Calculated properties

We ran PBEsol on orthorhombic Fe7WNi2 in Amm2 and found that its mean distance from W to its 8 nearest neighbours is 2.475 Å. We ran PBEsol on orthorhombic Fe2W2Ni in Cmmm and found that its mean distance from W to its 8 nearest neighbours is 2.570 Å.